S-substitutional F in freestanding ML 1T-PtS$_{2}$ was studied in HSE06 (remark: such sites, shapes and spins missed their lab check), where its total spin magnetisation (q = +1) equals 0.0 μB, its nearest-neighbour F–Pt distance in charge state +1 equals 2.26 angstrom, its Bader partial charge on the F atom, cell charge +1 equals -0.67 e, its total spin magnetisation (q = 0) equals 1 μB, its nearest-neighbour F–Pt distance in charge state 0 equals 2.16 angstrom and its Bader partial charge on the F atom, cell charge 0 equals -0.66 e.